{"compound": "NaBrF6", "space_group": "R-3m", "method": "PET-MAD-S 1.6 (machine-learned potential)", "lowest Γ-point phonon frequency excluding acoustic modes (imaginary reported as negative) [cm^-1]": -47.01}
{"compound": "MgSc2TiO", "space_group": "P4/mmm", "method": "MACE-MPA-0 (machine-learned potential)", "remark": "without LO-TO splitting", "highest-frequency Γ mode without LO–TO splitting [cm^-1]": 383}